{"formula": "Sr5Co2N4", "sg": "P4/ncc", "xc": "r2SCAN meta-GGA", "Néel temperature [K]": 14, "mean-field estimate of the ordering temperature [K]": 38, "asymptotic Curie temperature [K]": -24, "total magnon bandwidth W_mag [meV]": 14, "maximum magnon velocity v_max [km/s]": 3.8}
{"formula": "ZrO(SO4)", "sg": "C2/c", "xc": "r2SCAN shifted to the HSE06 gap", "direct absorption onset at α = 1 μm⁻¹ [eV]": 5.91, "computed absorption threshold measured from the band-gap energy [eV]": 0.06, "direct absorption onset at α = 10 μm⁻¹ [eV]": 6.18, "direct contribution to the absorption coefficient at 589 nm [per μm]": 0.00, "limiting efficiency of a 0.5-micrometre-thick solar cell based on the direct absorption spectrum [%]": 0.0}